formula	space group	method	result
Sr5ZnIn4	P4/mmm	r2SCAN meta-GGA	states at the Fermi level per eV per atom of its element (Sr 4d) 0.46; states at the Fermi level per eV per atom of its element (Zn 3d) 0.004; states at the Fermi level per eV per atom of its element (In 5s) 0.041; states at the Fermi level per eV per atom of its element (In 5p) 0.62
orthorhombic C2 Dy1 Ni1	No. 38	r2SCAN meta-GGA	states at the Fermi level per eV per atom of its element (Dy 5d) 0.42; states at the Fermi level per eV per atom of its element (Ni 3d) 0.29; states at the Fermi level per eV per atom of its element (C 2p) 0.14
tetragonal Au8 Ca1	No. 139	r2SCAN meta-GGA	states at the Fermi level per eV per atom of its element (Ca 3d) 0.26; states at the Fermi level per eV per atom of its element (Au 5d) 0.091
tetragonal Cu4 Hf1 Zn8	No. 139	r2SCAN meta-GGA	states at the Fermi level per eV per atom of its element (Hf 5d) 1.32; states at the Fermi level per eV per atom of its element (Cu 3d) 0.10; states at the Fermi level per eV per atom of its element (Zn 3d) 0.009